First-principles data

With transition-state theory on HSE06-D3(BJ)//r²SCAN+rVV10 with a ωB97M-V cluster correction, we obtain for the reaction Si-H* + Si2H6 → Si-SiH3* + SiH4 (ligand exchange on a hydrogen-ended surface) on Si(100)-(2×1), with one H on each dimer atom (1.18 nm² cell) (remark: not checked against measurements) a log10 of the rate of crossing the barrier in s⁻¹ (from the gas at 1 Torr, per free site, 100 °C) of -26.4, a log10 of the rate of crossing the barrier in s⁻¹ (from the gas at 1 Torr, per free site, 200 °C) of -20.4, a log10 of the rate of crossing the barrier in s⁻¹ (from the gas at 1 Torr, per free site, 300 °C) of -16.4, a log10 of the rate of crossing the barrier in s⁻¹ (from the gas at 1 Torr, per free site, 400 °C) of -13.7, a log10 of the rate constant of crossing the barrier in s⁻¹ (from the adsorbed state, 100 °C) of -21.7 and a log10 of the rate constant of crossing the barrier in s⁻¹ (from the adsorbed state, 200 °C) of -14.5.
With transition-state theory on ωB97M-V//r²SCAN+rVV10, we obtain for H2 adsorbed on a full inhibitor layer of butylphosphonic acid (bound by BuPO3H2 + OH* → PC4H10O3* + H2O; 5.4 per nm²) on amorphous Al2O3 with 7.2 OH per nm² (1.11 nm² cell, gas at 10 Pa) (remark: r2SCAN+rVV10 missed its lab check on layers' densities and losses; one patch of a glass that a learned potential made; the reference surface relaxed to a lower form; the slab has a lower form) a log10 of the equilibrium fractional coverage by the intact molecule, ignoring reactions (250 °C) of -7.7.